Simulation summary

compound; system; method; remark; reaction energy ΔE_rxn for H2O uptake (per cell, bare-film reference, negative if downhill) [eV]
slab model of the orthorhombic Pca21 Hf0.5Zr0.5O2 (101) surface (free-standing, 8 cation layers); polar axis c, Hf and Zr in alternate planes, with 1 H2O taken up on each face and 1 × (H⁺ taken off on the positive face and H⁺ added on the negative face) per 37 Å² cell; r2SCAN+rVV10; "not checked against measurements; the bare film is only metastable"; -5.296